Computed values

gaseous NbS2⁺, singlet, cation of: niobium disulfide; ωB97X-D3(BJ); Nb–S interatomic distance (central atom to ligand): 2.082 angstrom; ∠S–Nb–S: 105 deg
gaseous Nb(SH)⁻, quartet, anion of: (sulfanyl)niobium; ωB97X-D3(BJ) (remark: a ground state's spin is unsure); Nb–S interatomic distance: 2.411 angstrom